When the In–vacancy pair (V_Ge–In_Ge) in germanium (at the measured lattice, charge 0, spin 1/2, about C2h symmetry, nucleus: Ge with 4 Ge at 2.45 to 2.46 Å, 8.22 Å from the atom with the most spin, mean of 2 alike) is calculated with HSE06 hybrid DFT (remark: probably depends on the cell's size; sensitive to the k-mesh), the spin density integrated over the atom's Voronoi cell is 0.005 electrons, the l = 0 projected spin population in the atom's PAW sphere is 0.002 electrons and the site-projected net spin of p character (PAW sphere) is 0.001 electrons. When gaseous SiMe2(NEtMe) (name: (ethylmethylamido)dimethylsilicon) is calculated with binary-encounter-Bethe (BEB) theory on G0W0 levels//ωB97X-D3(BJ) (remark: not checked against measurements), the total electron-impact ionization cross section at 8 eV is 0.251 Å², the total electron-impact ionization cross section at 10 eV is 0.773 Å², the total electron-impact ionization cross section at 12 eV is 1.53 Å², the total electron-impact ionization cross section at 15 eV is 3.61 Å², the total electron-impact ionization cross section at 20 eV is 8.61 Å² and the total electron-impact ionization cross section at 30 eV is 15.6 Å². When an O atom (bonded to 3 Ga and 1 Zn at 1.86 to 2.10 Å) in amorphous Ga-Zn-O with Ga:Zn = 5:1 (pristine structure from quench run 8) is calculated with LAK on r2SCAN geometries (remark: such values missed their lab check; a learned potential made the glass), the NQCC C_Q for ¹⁷O is -3.32 MHz. When a free-standing 0.46 nm diameter [100] nanowire of Nb [Im-3m] (3 atoms per repeat) is calculated with PBEsol on rescaled r2SCAN geometries (remark: functionals differ widely on its moments), the Fermi-level DOS per atom is 1.29 states/(eV atom). When SiHI3(a) → SiI3(a) + H(a) on CoSi2(110)-Co/Si is calculated with harmonic transition-state theory on rev-vdW-DF2 (remark: this method missed its lab check on barriers; it probably has a faster way to split; the saddle is mainly another motion than the bond's breaking), the log₁₀ of the forward rate constant k_f (s⁻¹) at 200 °C is 9.8, the log₁₀ of the forward rate constant k_f (s⁻¹) at 300 °C is 10.3, the log₁₀ of the forward rate constant k_f (s⁻¹) at 400 °C is 10.6, the log10 of the site-normalized backward rate constant in s⁻¹ at unit coverages, 300 °C is 0.5 and the log10 of the reactive sticking coefficient at 300 °C is 0.0. We ran harmonic transition-state theory on r2SCAN+rVV10//rev-vdW-DF2 on H2O* ⟶ OH* + H* on a 7.6 nm⁻² O-precovered, Si-terminated PtSi(011) surface (b < a < c) (simulation cell of 1.58 nm² in the surface plane) (remark: the same calculation in rev-vdW-DF2 missed its lab check on clean surfaces' barriers; the surface itself rearranges; the layer rearranges into a lower form than its reference; the layer has a lower arrangement that the search missed; counts from the reactant's rearranged layer; may include a further rebuilding of the surface; may be too fast, as any rise to the separated fragments isn't counted) and found that its log₁₀ of the forward rate constant k_f (s⁻¹) at 200 °C is 7.6, its log₁₀ of the forward rate constant k_f (s⁻¹) at 300 °C is 8.6 and its log₁₀ of the forward rate constant k_f (s⁻¹) at 400 °C is 9.3. When an F atom (bonded to Nb; F-Nb 1.89 Å; one of 4 alike) of intact adsorbed NbF5 on bare Cu(111) (coverage 1.14 per nm²) is calculated with r2SCAN+rVV10, the height z (z = 0 at the top heavy atom of the adsorbate-free surface) is 2.6 angstrom. We ran r2SCAN+rVV10//rev-vdW-DF2 on the elementary step *SiH3Br → *SiH2Br + *H on tetragonal-phase MoSi2(110) with mixed Mo/Si termination (remark: not checked against measurements) and found that its ΔE_rxn (species adsorbed separately) is 0.16 eV. When a lone CH4 molecule on free-standing 2D h-BN with an 16-atom vacancy of four rings in a pyrene arrangement, the pore rim of 10 atoms each carrying one H (relaxed defect with distinct sides, one designated upper) is calculated with HSE06-D3(BJ) on r2SCAN+rVV10 geometries (remark: r2SCAN+rVV10 missed its lab check on the few such cases measured), the adsorption energy (in its physisorption well on the way in from above, negative if bound) is -0.176 eV. When one impact of a neutral 50 eV Ar atom on hydroxylated alpha-Al2O3(0001) (15.3 bridging OH/nm²) (straight down the normal, aimed 1.44 Å off the H atom sitting 0.8 Å above the top and 0.95 Å off the O atom at the top, slab at 0 K, depth measured downward from the host's highest atom, negative above) is calculated with r2SCAN molecular dynamics (remark: the total energy wasn't well conserved; one trajectory, not a mean), the E_kin,proj(t = 0.8 fs) is 50.03 eV, the E_kin,proj(t = 5 fs) is 49.97 eV, the E_kin,proj(t = 9.2 fs) is 49.11 eV, the E_kin,proj(t = 13.4 fs) is 44.29 eV, the E_kin,proj(t = 17.8 fs) is 32.80 eV and the E_kin,proj(t = 18.7 fs) is 30.45 eV. We ran r2SCAN meta-GGA on a Ga atom (bonded to 4 O; to 5 O without the defect; 2.22 Å from the defect) at an O vacancy holding one H (charge +1; as H on metal; the missing O was bonded to 3 Ga; nearest metals Ga at 1.9 Å, Ga at 2.2 Å, Ga at 2.5 Å, Ga at 3.4 Å and Ga at 3.4 Å) in amorphous In-Ga-O with In:Ga = 1:5 (remark: such values missed their lab check; a learned potential made the glass; includes a lasting rearrangement of the glass) and found that its ⁷¹Ga C_Q is -22.9 MHz and its quadrupolar asymmetry parameter η_Q is 0.12. When a single Ru adatom on one layer of pseudomorphic Cu on Pt(111) is calculated with transition-state theory on PBEsol with r2SCAN+rVV10's prefactor (remark: not checked against measurements; the adatom is metastable, as it's lower once it enters or rearranges the surface; it's partly embedded in the top layer; functionals disagree on its spin; the added element's arrangement is assumed; the prefactor is assumed, and may be tenfold off; only a scale, as the barrier is under 3 kT), the k_ex per path, adatom ↔ surface atom (T = 25 °C) is 3.2e+12 s⁻¹, the k_ex per path, adatom ↔ surface atom (T = 100 °C) is 3.3e+12 s⁻¹, the k_ex per path, adatom ↔ surface atom (T = 250 °C) is 3.4e+12 s⁻¹ and the k_ex per path, adatom ↔ surface atom (T = 400 °C) is 3.5e+12 s⁻¹. When an O atom (bonded to 1 Si at 1.57 Å and 1 La at 2.24 Å with an angle of 120°; bonded to the added La; 3.5 Å into the amorphous SiO2 from the electrode's outer plane) at La on Si's site (3.9 Å into the amorphous SiO2 from the electrode's outer plane) in a stack of amorphous SiO2 sandwiched between Mo(110) electrodes with 1.8 additional O atoms/nm² is calculated with PBEsol ΔSCF on r2SCAN geometries (remark: atoms' shifts narrowly missed their lab check; one small model of the interface; the stack has a lower, rebuilt form; includes a wider rearrangement of the stack; atoms move off their sites; the shift's zero is unsure by a few tenths of an eV), the O 1s BE shift (reference: mean peak position in defect-free amorphous SiO2, 3–5.5 Å from the metal) is -2.55 eV, the initial-state binding-energy shift ΔE_init of O 1s w.r.t. the site average in pristine a-SiO2 at a distance of 3 to 5.5 Å from the metal is -1.41 eV and the screening part of the O 1s XPS chemical shift, measured from the mean line position 3–5.5 Å away from the metal in amorphous SiO2 with the defect absent is -1.14 eV. When the vacancy-Sr pair (V_O–Sr_La) in hexagonal lanthana [P-3m1] (charge 0, spin 1/2, on the O site with 6 La at a mean 2.73 Å, about Cs symmetry, nucleus: La with 7 O at 2.35 to 2.73 Å, 5.52 Å from the atom with the most spin) is calculated with DD-PBE0 on HSE06 geometries, the spin density integrated over the atom's Voronoi cell is 0.001 electrons. We ran r2SCAN on PBEsol geometries on Mo on Al's site at the 1/2⟨110⟩ 60° dislocation in aluminum [Fm-3m] (1/2⟨110⟩(111) slip system, dislocation line along ⟨110⟩, one defect every 8.5 Å along the dislocation) (remark: this method missed its lab check; only the best place tried, as it's hardly bound or is repelled) and found that its binding energy to the dislocation (positive = attractive) is -0.01 eV. When antipolar orthorhombic (Pbca) HfO2 with Se on 3.12% of the anion sites (Hf32O62Se2 supercell, cell shape and volume relaxed to zero stress) is calculated with r2SCAN meta-GGA (remark: not checked against measurements), the energy relative to the polar orthorhombic Pca2_1 phase is -20.8 meV per formula unit.